Calculated properties

lithium orthoniobate (Li₃NbO₄) (#139), at 4.5 GPa
functional: DFT (PBEsol)
remark: without LO-TO splitting
highest Γ-point phonon frequency: 695 1/cm

magnesium aluminum gallium oxide (Mg₂AlGa₃O₈) (#166)
functional: DFT (PBEsol)
remark: without LO-TO splitting
highest Γ-point phonon frequency: 692 1/cm

aluminium niobate (AlNbO₄) (#216), at 8 GPa
functional: DFT (PBEsol)
remark: without LO-TO splitting
highest Γ-point phonon frequency: 1139 1/cm

ordered Cd₀.₅Zn₀.₅Te (#160)
functional: Stillinger-Weber (force field)
remark: without LO-TO splitting
highest Γ-point phonon frequency: 268 1/cm